## OH-terminated amorphous SiO2 (4.1 OH nm⁻²), reaction O-H* + O-La(C5H5)2* → (O)2La(C5H5)* + CpH (later ligand exchange; following O-H* + LaCp3 → O-La(C5H5)2* + CpH; the grafted La is bonded to one O and two OH of the surface), simulation cell of area 1.45 nm²
r2SCAN+rVV10 results
remark: one patch of a glass that a learned potential made; charges from the smooth valence density
atoms-in-molecules (Bader) charge on the reacting hydrogen in the activated complex: 0.48 e
atoms-in-molecules (Bader) charge on the reacting oxygen in the activated complex: -1.47 e
atoms-in-molecules (Bader) charge on the reacting lanthanum in the activated complex: 2.09 e

## hydroxylated wurtzite ZnO(0001), with 5.6 bridging OH per nm², reaction O-H* + Ti(OiPr)4 → O-Ti(OiPr)3* + iPrOH (first ligand exchange), 1.08 nm² cell
r2SCAN+rVV10 results
remark: crowded by its periodic images; the polar slab has an unscreened field
net charge of the reacting H atom from Bader analysis of the transition state: 0.61 e
net charge of the reacting Ti atom from Bader analysis of the transition state: 2.34 e

## 4H-SiC(0001), with one OH on each top Si atom, reaction O-H* + ZnEt2 → O-ZnEt* + C2H6 (first ligand exchange), simulation cell of area 0.98 nm²
r2SCAN+rVV10 results
remark: on the hexagonally stacked one of this polytype's two terraces; charges from the smooth valence density
atoms-in-molecules (Bader) charge on the reacting hydrogen in the activated complex: 0.46 e
atoms-in-molecules (Bader) charge on the reacting zinc in the activated complex: 1.00 e
atoms-in-molecules (Bader) charge on the reacting carbon in the activated complex: -0.30 e

## adsorbate-free β-Mo2N(001), etch step *NH2 + *NH → *N + NH3(g) (NH3 forming from NH2 and a neighbouring NH; once the site has reacted with 3 HBr), cell area 1.44 nm²
r2SCAN+rVV10 results
remark: other bonds change too; r2SCAN+rVV10's magnetism here may be an artefact; the surface is metastable, as it has a lower form
Bader charge of the reacting H atom in the activated complex: 0.49 e